Computed values

* Ga6AlAs7 (I-4m2): TM (remark: doubtful: it includes the strain energy of another functional's geometry) ΔEf -0.31 eV atom⁻¹
* cubic Au3NbSe4 (No. 215): PET-MAD-S 1.6 (machine-learned potential) (remark: without LO-TO splitting) ω_max(Γ) 267 cm^-1
* Au2Ca2BiSb (P-4m2): DFT (PBEsol) calculated electronic band gap 0.00 eV
* Rb2SeI6 (Fm-3m): HSE06 hybrid DFT calculated electronic band gap 1.60 eV
* In2Ga2PSb3 (R3m): DFT (PBEsol) elastic Debye temperature θD 239.4 K
* Li2BaSrSb2 (P-3m1): AM05 effective mass of electrons 0.35 m_e
* InPO4 (Cmmm): SCAN calculated electronic band gap 1.82 eV; vs lab value: InPO4 (orthorhombic, Cmcm): band gap 4.5 eV
* trigonal Al2NP (No. 156), under 7.5 GPa: r²SCANh volume per atom 14.1 A^3/atom
* tetragonal TiV3Ru4 (No. 123): MACE-MPA-0 (machine-learned potential) ΔEf -0.37 eV atom⁻¹
* cubic TiCr2 (No. 227), sheared by +3.38% between the [001] and [110] axes: WC calculated electronic band gap 0.00 eV
* trigonal Pt7Ni2 (No. 162): HSE12s total magnetic moment per atom 0.61 μB per atom
* trigonal NaInZrF6 (No. 149): HISS second-order elastic constant C33 20.85 GPa, second-order elastic constant C44 6.54 GPa, ν_VRH 0.343, longitudinal sound speed in the polycrystalline material 3.021 km/s, speed of sound (shear waves, polycrystal) 1.476 km/s, elastic Debye temperature θD 184.0 K
* tetragonal MgZnCdHgSe4 (No. 82): HSE06 hybrid DFT (remark: without LO-TO splitting) ω_max(Γ) 272 cm^-1
* LiAu2Si (Fm-3m): DFT (PBEsol) ΔEf -0.32 eV atom⁻¹
* tetragonal ordered In0.5Ga0.5Te (No. 123), under 6 GPa: DFT (PBEsol) ρ0λ along c 11.69 10⁻¹⁶ Ω m²
* orthorhombic PrInSe2 (No. 38): HSE12s total magnetic moment per atom 0.51 μB per atom
* orthorhombic Mo2Sn3Pb (No. 42): HSE06 hybrid DFT ΔEf 0.12 eV atom⁻¹
* orthorhombic CaMgAgAuCd (No. 20): r²SCAN+SOC ΔEf -0.41 eV atom⁻¹
* rhombohedral LiPbSeI (No. 160): r2SCAN meta-GGA calculated Eg (direct) 2.253 eV
* orthorhombic SrGa2Se2Te2 (No. 66): HSE06 hybrid DFT lowest ω_opt(Γ) (< 0 if imaginary) 35.59 cm^-1
* orthorhombic Mo4Pt3Ir (No. 35): r²SCAN+rVV10 (remark: doubtful: it includes the strain energy of another functional's geometry) ΔEf -0.37 eV atom⁻¹
* trigonal RaMgAsH (No. 156): PET-MAD-S 1.6 (machine-learned potential) ΔEf -0.88 eV atom⁻¹
* AsSI (P21/m): rVV10 (remark: without LO-TO splitting) ω_max(Γ) 302 cm^-1
* tetragonal Ti4MoPt (No. 123): r²SCAN+rVV10 calculated electronic band gap 0.00 eV